First-principles data

hydroxylated rutile SnO2(110), with 4.7 terminal OH and 4.7 bridging OH per nm², tetrakis(dimethylamido)hafnium adsorbed on a full inhibitor layer of (dimethylamino)trimethylsilane (bound by SiMe3(NMe2) + H* → SiC3H9* + C2H7N; 2.3 per nm²), 1.29 nm² cell, gas at 10 Pa
functional: transition-state theory on HSE06-D3(BJ)//r²SCAN+rVV10
remark: not checked against measurements; sensitive to the slab's thickness; with estimated vibrations
common logarithm of the fraction of sites occupied by the intact molecule at equilibrium at 250 °C, disregarding reactions: -10.1

TiN(111), with a full layer of O in the places of the next N, and H on one O in three, (1-ethyl-1,4-cyclohexadiene)(ethylbenzene)ruthenium adsorbed, 0.93 nm² cell, gas at 10 Pa
functional: transition-state theory on optB88-vdW//r²SCAN+rVV10
remark: not checked against measurements; crowded by its periodic images
common logarithm of the fraction of sites occupied by the intact molecule at equilibrium at 250 °C, disregarding reactions: -0.3

Cu(100) with a c(2×2) Cl overlayer at half-monolayer coverage in fourfold hollows, RuO4 adsorbed, 10 Pa gas pressure, 1.01 nm² cell
functional: transition-state theory on r²SCAN+rVV10
remark: not checked against measurements
common logarithm of the fraction of sites occupied by the intact molecule at equilibrium at 250 °C, disregarding reactions: -8.2

bare W(110), W(CO)6 adsorbed on a full inhibitor layer of butanethiol (bound by BuSH → C4H9S* + ½ H2; 6.1 per nm²), less one molecule per cell,, 1.48 nm² cell, gas at 10 Pa
functional: transition-state theory on r²SCAN+rVV10
remark: not checked against measurements; the reference layer relaxed to a lower form; with estimated vibrations
common logarithm of the fraction of sites occupied by the intact molecule at equilibrium at 250 °C, disregarding reactions: -8.1